Computed values

bare RuAl(110), surface Ru atom (bonded to 6 Al and 4 Ru, and to Cl of the adsorbate; 0.1 Å above the adsorbate-free surface's top heavy atom; one of 2 alike) beside adsorbed atomic Cl, coverage 1.00 per nm² / r2SCAN on r2SCAN+rVV10 geometries / Bader charge on Ru in the ground state -1.50 e / final-state Bader charge of Ru, including the core-hole charge -1.37 e
bare Ru(0001) surface, surface Ru atom (bonded to 9 Ru, and to N of the adsorbate; 0.1 Å above the adsorbate-free surface's top heavy atom; one of 2 alike) beside intact adsorbed NH2, coverage 0.99 per nm² / r2SCAN on r2SCAN+rVV10 geometries / Bader charge on Ru in the ground state 0.14 e / final-state Bader charge of Ru, including the core-hole charge -0.16 e